When BaCr$_{4}$O$_{6}$ [P4/mmm] (double counting: following, bands: r2scan, kelvin: 600) is calculated with r2SCAN+DMFT at 600 K, paramagnetic, the lasting local moment by DMFT is 2.94 μB and the instantaneous local moment by DMFT is 3.16 μB.